1. α-AlF3, zinc at an interstitial site: DD-RSH-CAM d_NN(Zn–F) at q = +2 2.02 Å, d_NN(Zn–F) at q = +1 2.27 Å, d_NN(Zn–F) at q = 0 2.43 Å